Simulation summary

Mg2Sn2Se3Te (space group Cm), -3% biaxial strain in the (100) plane, other dimensions held by CAM-B3LYP => calculated band gap 2.46 eV
ferroelectric lithium metaniobate (space group R3c), (0001) biaxial strain, ε = +1% by PBEsol => calculated band gap 3.44 eV [experiment: unstrained LiNbO3 (ferroelectric, R3c): optical gap = 3.78 eV (direct, optical absorption)]